Calculated properties

According to r2SCAN+rVV10, MoTeSe in P6_3mc has a ∂E_g/∂p of -77.6 meV/GPa, a computed derivative of the band gap with respect to ln V of 2.94 eV, a computed hydrostatic deformation potential of the lowest direct gap (dE/d ln V) of -0.87 eV and a bulk modulus (K) of 37.9 GPa. According to r2SCAN+rVV10, C6H8CuIN2 in P21/c has a ∂E_g/∂p of -71.8 meV/GPa, a computed derivative of the band gap with respect to ln V of 1.19 eV, a computed hydrostatic deformation potential of the lowest direct gap (dE/d ln V) of 0.87 eV and a bulk modulus (K) of 16.6 GPa. At the r2SCAN+U level, ScNiAg2F7 in Imm2 shows a ∂E_g/∂p of -34.8 meV/GPa, a computed derivative of the band gap with respect to ln V of 2.46 eV, a computed hydrostatic deformation potential of the lowest direct gap (dE/d ln V) of 2.11 eV, a relative change in magnetic moment per unit volumetric strain, (dM/M)/(dV/V) of 0.00 and a bulk modulus (K) of 70.6 GPa. According to r2SCAN meta-GGA, InAgFr2F6 in Fm-3m has a ∂E_g/∂p of -45.7 meV/GPa, a computed derivative of the band gap with respect to ln V of 2.15 eV, a computed hydrostatic deformation potential of the lowest direct gap (dE/d ln V) of 2.14 eV and a bulk modulus (K) of 47.0 GPa. At the r2SCAN meta-GGA level, RuIn3 in P42/mnm shows a ∂E_g/∂p of -17.4 meV/GPa, a computed derivative of the band gap with respect to ln V of 1.63 eV, a computed hydrostatic deformation potential of the lowest direct gap (dE/d ln V) of 0.07 eV and a bulk modulus (K) of 93.5 GPa. According to r2SCAN meta-GGA, CrLiRbO4 in P6_3 has a ∂E_g/∂p of 9.5 meV/GPa, a computed derivative of the band gap with respect to ln V of -0.31 eV, a computed hydrostatic deformation potential of the lowest direct gap (dE/d ln V) of -0.36 eV and a bulk modulus (K) of 32.2 GPa. According to r2SCAN meta-GGA, TiPdSr2O6 in P2_1/c has a ∂E_g/∂p of 17.2 meV/GPa, a computed derivative of the band gap with respect to ln V of -3.09 eV, a computed hydrostatic deformation potential of the lowest direct gap (dE/d ln V) of -3.06 eV and a bulk modulus (K) of 179 GPa. According to r2SCAN meta-GGA, rock-salt AgCl in Fm-3m has a ∂E_g/∂p of -0.5 meV/GPa, a computed derivative of the band gap with respect to ln V of 0.03 eV, a computed hydrostatic deformation potential of the lowest direct gap (dE/d ln V) of -3.45 eV and a bulk modulus (K) of 50.5 GPa. In experiments on it, the bulk modulus is 44.1 GPa. According to r2SCAN+rVV10, Zr2Sb2S7 in Imm2 has a ∂E_g/∂p of 35.8 meV/GPa, a computed derivative of the band gap with respect to ln V of -0.24 eV, a computed hydrostatic deformation potential of the lowest direct gap (dE/d ln V) of 0.36 eV and a bulk modulus (K) of 6.6 GPa. At the r2SCAN+U level, AlAu2NiO6 in C2/c shows a ∂E_g/∂p of 27.3 meV/GPa, a computed derivative of the band gap with respect to ln V of -4.13 eV, a computed hydrostatic deformation potential of the lowest direct gap (dE/d ln V) of -4.17 eV, a relative change in magnetic moment per unit volumetric strain, (dM/M)/(dV/V) of 1.24 and a bulk modulus (K) of 151 GPa. According to r2SCAN+U, Ti11BaO20 in P-1 has a ∂E_g/∂p of -27.2 meV/GPa, a computed derivative of the band gap with respect to ln V of 4.25 eV, a relative change in magnetic moment per unit volumetric strain, (dM/M)/(dV/V) of 0.29 and a bulk modulus (K) of 156 GPa. According to r2SCAN+rVV10, MgGeSe3 in P21/m has a ∂E_g/∂p of 12.1 meV/GPa, a computed derivative of the band gap with respect to ln V of -0.21 eV, a computed hydrostatic deformation potential of the lowest direct gap (dE/d ln V) of -0.21 eV and a bulk modulus (K) of 17.2 GPa. At the r2SCAN+U level, GaCoO3 in R-3 shows a ∂E_g/∂p of 10.9 meV/GPa, a computed derivative of the band gap with respect to ln V of -2.72 eV, a computed hydrostatic deformation potential of the lowest direct gap (dE/d ln V) of -2.88 eV and a bulk modulus (K) of 249 GPa. At the r2SCAN+rVV10 level, Sr6Te3SeS2 in C2/m shows a ∂E_g/∂p of -62.9 meV/GPa, a computed derivative of the band gap with respect to ln V of 2.71 eV, a computed hydrostatic deformation potential of the lowest direct gap (dE/d ln V) of 1.80 eV and a bulk modulus (K) of 43.0 GPa. According to r2SCAN+rVV10, Ba5Sb3F in I4/mcm has a ∂E_g/∂p of -75.5 meV/GPa, a computed derivative of the band gap with respect to ln V of 2.24 eV, a computed hydrostatic deformation potential of the lowest direct gap (dE/d ln V) of 2.74 eV and a bulk modulus (K) of 29.7 GPa. At the r2SCAN meta-GGA level, langasite-type Zn3La3SbSi2O14 shows a ∂E_g/∂p of 15.6 meV/GPa, a computed derivative of the band gap with respect to ln V of -1.84 eV, a computed hydrostatic deformation potential of the lowest direct gap (dE/d ln V) of -1.65 eV and a bulk modulus (K) of 118 GPa.